Simulation summary

[HSE] 3C-silicon carbide, C-vacancy-assisted migration of C-site B, charge state +1: migration barrier in all three dimensions = 5.59 eV, energy at the top of the highest solute-atom jump = 3.99 eV